According to r2SCAN+rVV10, the band of the antisymmetric Si-O stretch of O bonded to Hf and two Si (the higher in wavenumber of 2 such; one mode per cell) at the reacting site after the step HfCl4 → HfCl3* + Cl* on bare α-quartz SiO2(0001), closed by siloxane bridges (1.4 nm² per periodic cell) (remark: not checked against measurements; the product may have lower forms) has an infrared intensity (per cell, field normal to the surface) of 24 km/mol.
At the LAK on r2SCAN geometries level, an In atom (neighbours O at 2.10, 2.11, 2.12, 2.14 and 2.23 Å; nearest metal Ga at 2.94 Å; 2.54 Å from the defect) at an O vacancy (charge +1; the missing O was bonded to 2 In, 1 Ga and 1 Zn; nearest metals Ga at 1.7 Å, Zn at 2.0 Å, In at 2.5 Å, In at 2.9 Å and Ga at 3.2 Å) in InGaZnO4 in a low-density amorphous state at 5.53 g/cm³ (remark: a learned potential made the glass; this form is never the stable one in HSE06) shows a net s spin on the atom (in its PAW sphere) of 0.002 electrons, a net p spin on the atom (in its PAW sphere) of 0.001 electrons and a net d spin on the atom (in its PAW sphere) of 0.004 electrons.
At the DFT (r2SCAN) level, V_O near the a-Al2O3/a-InGaZn4O7 interface (1.0 Å deep in the a-InGaZn4O7 layer measured from interface 1, bonded to 1 Al, 2 Ga and 1 Zn) (remark: one site in one model; a metastable level in HSE06; the glass itself may hold the carrier; not converged with the cell's size; the same calculation in HSE06 missed its lab check) shows a transition level above valence band of amorphous InGaZn4O7 (+1/0) of 1.12 eV.
At the r2SCAN on HSE06 geometries level, a substitutional Ni impurity at the Si site (NiSi) in 4H-carborundum (4H polytype, charge -2, spin 1, on the hexagonal site of Si, about C3v symmetry, nucleus: Ni with 4 C at 2.01 to 2.03 Å, part of the defect and with the most spin) (remark: transition-metal guests' couplings missed their lab check; much of the isotropic part may be the PAW potential's error; the orbital term is left out, and may be large) shows an isotropic ⁶¹Ni hyperfine coupling a of 27.2 MHz.
According to HSE06-D3(BJ) on r2SCAN+rVV10 geometries, a bilayer of α-In2Se3 (fourfold side up) on α-In2Se3 (fourfold side down) in AbBcA BaCcB stacking (under a vertical pressure of 0.5 GPa, sites lettered from the bottom, anions in capitals) (remark: not checked against measurements; a layer's own planes slip at some shifts, so it may keep its form only by symmetry) has an electrostatic potential step (vacuum above minus below) of 17.5 mV.
At the r2SCAN+rVV10 level, a free-standing (010) film of 10 cation layers cut from β (C2/m) Ga2O3 (indexed on a 12.2 × 3.0 × 5.8 Å cell, with 10 H2O taken up on each face per 69 Å² cell) (remark: not checked against measurements) shows a change from the bulk in the spacing between cation layers 1 and 2 (counted from the surface, mean of both faces) of 2.4 %, a change from the bulk in the spacing between cation layers 2 and 3 (counted from the surface, mean of both faces) of -1.1 %, a change from the bulk in the spacing between cation layers 3 and 4 (counted from the surface, mean of both faces) of 0.7 %, a change from the bulk in the spacing between cation layers 4 and 5 (counted from the surface, mean of both faces) of -0.8 % and a change from the bulk in the spacing between cation layers 5 and 6 (counted from the surface, mean of both faces) of 0.5 %.
According to RPBE//r2SCAN+rVV10, the reaction LaH3* → La vacancy + LaH3(g) at a top La atom (originally bonded to 9 F) on LaF3(0001) (1.33 nm² slab cell) (remark: not checked against measurements) has a desorption energy of the etch product of 4.41 eV.
According to rev-vdW-DF2, BF3(s) (molecular crystal, space group P-1, Z = 8 in the primitive cell) (remark: this method missed its lab check on differences between like compounds; melting and decomposition are ignored; this functional's sublimation energies depend on the pseudopotentials) has a log10 of the vapor pressure in Pa (-200 °C) of -5.0, a log10 of the vapor pressure in Pa (-150 °C) of 2.3, a log10 of the vapor pressure in Pa (-100 °C) of 5.3, a log10 of the vapor pressure in Pa (25 °C) of 8.3 and a sublimation temperature at a vapor pressure of 1 Torr of 121 K.
According to DFT (r2SCAN), a Zn atom (bonded to 4 O; 3.86 Å from the defect) at an O vacancy holding one H (charge -1; as H on metal; the missing O was bonded to 1 In and 3 Zn; nearest metals Zn at 1.8 Å, Zn at 2.2 Å, In at 2.3 Å, Zn at 2.5 Å and Zn at 3.1 Å) in amorphous oxide of In and Zn in the atomic ratio 1:5 (remark: such values missed their lab check; a learned potential made the glass; it may ionize in a larger cell; metals trap two of the electrons, and in HSE06 such forms are almost never as stable as charge +1) has a quadrupole coupling C_Q of ⁶⁷Zn of -21.8 MHz and a field-gradient asymmetry η of 0.56.
According to transition-state theory on rev-vdW-DF2//r2SCAN+rVV10, the reaction MoO2Cl2 → MoO2Cl* + Cl* at a full inhibitor layer of C6H6 (bound by C6H6 → C6H5* + ½ H2; 2.6 per nm²), less one molecule per cell, on pristine Mo(110) (1.54 nm² slab cell, gas phase at 10 Pa) (remark: not checked against measurements; the product can fall back, so it assumes a further step that takes 1 s; with estimated vibrations) has a log10 of the net rate per site in s⁻¹, ignoring competing reactions (250 °C) of -1.1, a log10 of the net rate per site in s⁻¹, ignoring competing reactions (400 °C) of -0.9 and a log10 of the net rate per site in s⁻¹, ignoring competing reactions (550 °C) of -0.7.
At the unimolecular rate theory on ωB97M(2)//PBE0-D3(BJ) level, gaseous Al(Me-amd)(CH3)2 (10 Pa in 100 Pa of N2, Me-amd: N,N'-dimethylacetamidinate) (remark: the same calculation in ωB97M-V missed its lab check on main-group rates) shows a log10 of an upper bound on the total one-step unimolecular decomposition rate in s⁻¹ (100 °C) of -22.3, a log10 of an upper bound on the total one-step unimolecular decomposition rate in s⁻¹ (200 °C) of -14.5, a log10 of an upper bound on the total one-step unimolecular decomposition rate in s⁻¹ (300 °C) of -8.9, a log10 of an upper bound on the total one-step unimolecular decomposition rate in s⁻¹ (400 °C) of -4.7 and a temperature at which an upper bound on the total one-step unimolecular decomposition rate reaches 0.01 s⁻¹ of 485 °C.
According to B2GP-PLYP-D3(BJ)//ωB97X-D3(BJ), bond scission in a free SnF(NH2)3 molecule to form SnF(NH2)2 and NH2 (remark: not checked against measurements) has a bond dissociation energy at 0 K of 3.07 eV.
At the DFT (r2SCAN) level, an O atom (bonded to 2 Ga and 1 Zn; 3.44 Å from the defect) at interstitial H (charge -1; as H on metal; nearest metals Zn at 1.6 Å, Ga at 2.2 Å, Ga at 2.4 Å, Ga at 2.9 Å and Ga at 3.0 Å) in amorphous oxide of Ga and Zn in the atomic ratio 1:1 (remark: not checked against measurements; a learned potential made the glass; usually not the lowest form at this charge; without the cell's charged background, about 0.2 eV higher per unit of positive charge; with the core hole its sign may differ) shows an initial-state O 1s binding-energy shift (relative to its element's mean in the defect-free film) of -0.03 eV and an initial-state O 1s binding-energy shift (relative to the same atom without the defect) of -0.03 eV.
At the rev-vdW-DF2 level, Ru(CO)3 adsorbed on Al-terminated RuAl(100) shows a net Bader charge on the adsorbate of -1.82 e, a work function change on adsorption (one adsorbate per 1.07 nm²) of 1.36 eV and a highest harmonic wavenumber of the adsorbate of 1935 cm-1.
At the ωB97M-V/SMD//B3LYP-D4 with 12 explicit outer waters level, the aqueous acid–base equilibrium [ZrCl3(OH)(H2O)2] ⇌ H⁺ + [ZrCl3(OH)2(H2O)]⁻ (remark: this method missed its lab check; the method's mean absolute error on like measurements is 1.6 log units) shows a pKa at 25 °C of 3.5 and a standard Gibbs energy of reaction at 25 °C of 20.2 kJ/mol.
At the PBE0-D3(BJ)//ωB97X-D3(BJ) level, SiCl4 + SiH2Cl2 → SiHCl2SiCl3 + HCl (silylation, gas phase) (remark: not checked against measurements) shows a reaction enthalpy at 298 K of 80.2 kJ/mol.
According to PBE0-D3(BJ), the gas-phase reaction SnBr4 + H2O → SnBr3(OH) + HBr has a magnitude of the transition state's imaginary frequency of 475 cm-1, a O-H distance in the transition state (breaking bond) of 1.310 Å, a Sn-Br distance in the transition state (breaking bond) of 3.240 Å, a Br-H distance in the transition state (forming bond) of 1.601 Å and a Sn-O distance in the transition state (forming bond) of 2.024 Å.
At the DFT-PBEsol level, wurtzite AlN with Ca on 8.33% of the cation sites and Si on 8.33% of the cation sites ((0001) film at 0% biaxial strain, one quasi-random Al40Ca4Si4N48 cell, single domain) (remark: not checked against measurements) shows a piezoelectric constant e33 of 1.59 C/m², a piezoelectric constant e31 of -0.56 C/m², a piezoelectric constant e15 of -0.39 C/m² and a piezoelectric constant e31,f of a clamped film of -1.13 C/m².
According to PBE0-D3(BJ)/SMD//B3LYP-D4 with no outer waters, the aqueous conversion of [Ga(NH2OH)(OH)(H2O)4]²⁺ (octahedral, singlet, ligand bound by 1 O on N, protonated at amine N) to [Ga(NH2OH)(OH)(H2O)3]²⁺ (trigonal bipyramidal, singlet, ligand bound by 1 O on N, protonated at amine N) (balanced by liquid water; ligand, in any protonation state: hydroxylamine) (remark: not checked against measurements) has a standard Gibbs energy change at 25 °C of 21.2 kJ/mol.
At the r2SCAN+rVV10 level, a free-standing wurtzite (P6_3mc) ZnO(0001) slab with 6 cation layers (2×2 lateral supercell (A = 36 Å²), Cl⁻ anions added on the positive polar face and H⁺ cations on the negative one, 2 per face) (remark: not checked against measurements) shows a spacing between cation layers 1 and 2 (counted from the polarization's positive face) of 2.630 Å, a spacing between cation layers 2 and 3 (counted from the polarization's positive face) of 2.605 Å, a spacing between cation layers 3 and 4 (counted from the polarization's positive face) of 2.609 Å, a spacing between cation layers 4 and 5 (counted from the polarization's positive face) of 2.609 Å and a spacing between cation layers 5 and 6 (counted from the polarization's positive face) of 2.614 Å.
According to ωB97M-V//ωB97X-D3(BJ), the addition reaction MoO2Br2 + BCl3 → MoO(BCl2O)Br2Cl in the gas phase (remark: not checked against measurements) has a reaction enthalpy at 298 K of -36.2 kJ/mol, a Gibbs energy of reaction at 100 °C and 1 bar of 25.0 kJ/mol, a Gibbs energy of reaction at 200 °C and 1 bar of 42.5 kJ/mol, a Gibbs energy of reaction at 300 °C and 1 bar of 59.9 kJ/mol and a Gibbs energy of reaction at 400 °C and 1 bar of 77.3 kJ/mol.
According to r2SCAN + defect scattering theory, an interstitial O atom (O_i) in orthorhombic ZrAl (space group Cmcm) (remark: not checked against measurements) has a residual resistivity in the dilute limit (averaged over directions) of 18.6 μΩ cm per at.%, a residual resistivity in the dilute limit (along a) of 9.00 μΩ cm per at.%, a residual resistivity in the dilute limit (along b) of 26.0 μΩ cm per at.% and a residual resistivity in the dilute limit (along c) of 20.9 μΩ cm per at.%.
According to transition-state theory on rev-vdW-DF2//r2SCAN+rVV10, the reaction O-H* + Hf(NO3)4 → O-Hf(NO3)3* + HNO3 on β-Si3N4(0001) with 6.0 OH and 6.0 NH per nm² (1.50 nm² cell, gas at 10 Pa) (remark: this method missed its lab check on sticking probabilities; the slab has a lower form) has a log10 of the reverse rate constant in s⁻¹ (250 °C) of 12.8 and a log10 of the reaction probability per collision (250 °C) of -3.1.
According to DFT-PBEsol, cubic boron monoarsenide (space group F-43m) (pure shear stress on the (111) plane in the [11-2] direction) (remark: not checked against measurements; another distortion may set in much earlier) has an engineering shear strain at the peak stress of 49 %.
According to hybrid DFT (HSE06), monoclinic HfO2 (P21/c) alloyed with Si at 12.5% of the metal sites (fully relaxed Hf28Si4O64 supercell, one special quasi-random structure) (remark: not checked against measurements; the monoclinic phase is strongly distorted) has a shortest edge of the pseudocubic cell of 5.052 Å, a middle edge of the pseudocubic cell of 5.087 Å and a longest edge of the pseudocubic cell of 5.340 Å.
According to r2SCAN on r2SCAN+rVV10 geometries, a surface Ir atom (bonded to O and 9 Ir, and to N of the adsorbate; 1.0 Å below the adsorbate-free surface's top heavy atom) beside intact adsorbed NH2 on Ir(111), with a quarter layer of O in fcc hollows (2×2) (coverage 0.98 per nm²) has a Bader charge of Ir (ground state) of 0.38 e and a Bader charge of Ir (with the core hole, counting its charge) of 0.21 e.
At the LAK on r2SCAN geometries level, an O atom (bonded to 3 In; 2.79 Å from the defect) at an O vacancy holding two H (charge +2; as one H on metal and a hydroxyl; the missing O was bonded to 4 In; nearest metals In at 2.0 Å, In at 2.3 Å, In at 2.4 Å, In at 3.0 Å and In at 3.7 Å) in In2O3 in the amorphous phase (remark: such values missed their lab check; a learned potential made the glass) shows a quadrupole coupling C_Q of ¹⁷O of 5.06 MHz.
According to r2SCAN+rVV10, hexafluoroacetylacetone (enol) adsorbed on amorphous HfO2 with 6.7 OH per nm² (0.84 intact molecules per nm²) (remark: one small patch, and a learned potential made the glass; at best metastable, as a reacted form is lower in r2SCAN+rVV10; a bond of the surface opens) has a shortest bond from adsorbate F to surface Hf of 2.46 Å, a shortest bond from adsorbate O to surface Hf of 2.17 Å, a shortest bond from adsorbate C to surface O of 1.39 Å, a largest change in C-C bond length on adsorption of 0.131 Å, a largest change in C-O bond length on adsorption of 0.124 Å and a largest change in C-F bond length on adsorption of 0.057 Å.
According to DFT (LDA), rutile-structured TiO2 with 2 aluminum substituted for titanium and 1 missing oxygen atom per 8 formula units (lowest-energy configuration found, (101) film coherently strained to RuO2, space group P1, ideal rutile axes) (remark: the same calculation in r2SCAN+rVV10 missed its lab check; r2SCAN+rVV10 missed a lab check of how strain shifts anatase's soft mode; undoped rutile TiO2 comes out much too soft) has a soft-mode frequency along a of 121 cm-1, a soft-mode frequency along b of 272 cm-1, a soft-mode frequency along c of 153 cm-1, a soft-mode share of the ionic permittivity along a of 0.10, a soft-mode share of the ionic permittivity along b of 0.10 and a soft-mode share of the ionic permittivity along c of 0.54.
At the r2SCAN+rVV10 level, the reaction Si-O + CH3OH → Si-OCH3 + H-O of one molecule with one Si-O bond in organosilicate glass (SiCOH) with CH3/Si = 2/3 (Si27C18O45H54 model) (attack at Si 4-fold coordinated by O, leaving O 2-fold coordinated by Si with a 126° bond angle, one 1.63 Å bond chosen for low TS and product energies) (remark: barely checked against measurements; the glass is a bond-switching model; probably about 0.2 eV too low, to judge by coupled cluster on molecules) shows a transition-state energy (relative to the free gas and the empty glass) of 0.70 eV and an activation barrier (from the molecule's lowest state beside the bond) of 1.28 eV.
According to transition-state theory on HSE06-D3(BJ)//r2SCAN+rVV10 (no better than guessing on published processes), the initial uptake of tricarbonyl(trimethylenemethane)ruthenium after the inhibitor (dimethylamino)trimethylsilane (100 Pa; a layer with a one-molecule gap in each cell wherever it stays) on amorphous Si3N4 surface with 4.3 NH2 and 4.3 NH groups per nm², as against an amorphous SiO2 surface with 4.1 OH groups per nm² (p_precursor = 10 Pa) (remark: r2SCAN+rVV10 missed its lab check on sticking probabilities; first steps on ideal surfaces, not a film's selectivity; one patch of a glass that a learned potential made; the limits are for a further step that takes 1 s or no time; the reference surface relaxed to a lower form; the slab has a lower form; this approach missed its lab check on selectivity; uptake on SiO2 is rough) has a lower limit of log10 of the uptake rate on Si3N4 over that on SiO2 (150 °C) of 6.8, a lower limit of log10 of the uptake rate on Si3N4 over that on SiO2 (250 °C) of 3.8, a upper limit of log10 of the uptake rate on Si3N4 over that on SiO2 (150 °C) of 10.2 and a upper limit of log10 of the uptake rate on Si3N4 over that on SiO2 (250 °C) of 9.8.
According to DFT (r2SCAN), a substitutional Al impurity at the Hf site complexed with a substitutional N impurity at the O site (AlHf–NO) in monoclinic hafnium zirconate (space group Pc) (ordered alloy, ground-state structure in each charge state) (remark: the pair may not be bound; not checked against measurements) has a lowest principal value of the elastic dipole (positive if it expands the crystal) (charge -2, Fermi level at the valence band top) of -4.2 eV, a middle principal value of the elastic dipole (positive if it expands the crystal) (charge -2, Fermi level at the valence band top) of -1.3 eV and a highest principal value of the elastic dipole (positive if it expands the crystal) (charge -2, Fermi level at the valence band top) of 8.1 eV.